First-principles data

Calculations on ZrTiO4 [Cm] (+1.6% uniaxial strain along [010]) with PBEsol yield an energy difference ΔE with respect to the unstrained lattice of 1.856 meV per atom and a uniaxial normal stress (compression negative) of 3.017 GPa.

With LDA, we obtain for β-Hg2MoO4 (+0.8% [001] uniaxial strain) (remark: doubtful) a conduction-band effective mass of 0.98 m_e.

Calculations on 1T-HfSe2 [P-3m1] (-3% equibiaxial strain in (0001)) with CHGNet 0.3.0+D3(BJ) (machine-learned potential) (remark: without LO-TO splitting) yield an ω_max(Γ) of 196 1/cm.

With MACE-MPA-0 (machine-learned potential), we obtain for RuIr3GeSi3 [R3] a VRH shear modulus G of 101.8 GPa, a VRH Young's modulus of 274.0 GPa, a single-crystal elastic constant C11 of 453.1 GPa, a single-crystal elastic constant C12 of 228.3 GPa, a single-crystal elastic constant C13 of 219.7 GPa and a single-crystal elastic constant C33 of 430.5 GPa.